Calculated properties

compound	symmetry	system	method	result
tetragonal RhTi	-	+1.5% uniaxial strain along [001]	PET-MAD-S 1.6 (machine-learned potential)	strain energy 0.993 meV per atom; uniaxial stress (+ tensile, − compressive) 1.503 GPa
GeSe2	Fdd2	-2.4% biaxial strain in the (100) plane	PET-OMat-S+D3(BJ) (machine-learned potential)	strain energy 4.641 meV per atom; average of the two in-plane principal stresses (tension taken as positive) -1.145 GPa